Calculated properties

According to DFT-r2SCAN, Th2N2H (P-3m1) has a G-modulus of 21 GPa and a Young's modulus of 59 GPa. At the DFT-r2SCAN level, Ti₂TaCN₂ (P6₃/mmc) shows a G-modulus of 205 GPa and a Young's modulus of 502 GPa. According to DFT-r2SCAN, TbIrP (I4₁md) has a G-modulus of 51 GPa and a Young's modulus of 138 GPa. According to DFT-PBEsol, CrB-type YSi (Cmcm) has a G-modulus of 70 GPa and a Young's modulus of 168 GPa. According to r2SCAN+rVV10, Pb4SF6 (R-3m) has a G-modulus of 24 GPa and a Young's modulus of 65 GPa. At the r2SCAN+rVV10 level, Ga2SnGeTe2 (R3m) shows a G-modulus of 20 GPa and a Young's modulus of 49 GPa. According to r2SCAN+rVV10, Cu2MgGeTe4 (I-42m) has a G-modulus of 21 GPa and a Young's modulus of 56 GPa. At the DFT-r2SCAN level, Fe₂CoAl₈ (C2/m) shows a G-modulus of 69 GPa and a Young's modulus of 170 GPa. At the DFT-r2SCAN level, MnNi₆Ir (Fm-3m) shows a G-modulus of 105 GPa and a Young's modulus of 273 GPa. At the DFT-r2SCAN level, Hf2GaSb3 (P-4m2) shows a G-modulus of 66 GPa and a Young's modulus of 163 GPa. At the r2SCAN+rVV10 level, Ba2CaCu2Si2 (Immm) shows a G-modulus of 19 GPa and a Young's modulus of 48 GPa. According to r2SCAN+rVV10, KBa₆TiRu₄O₁₈ (P-3m1) has a G-modulus of 53 GPa and a Young's modulus of 129 GPa.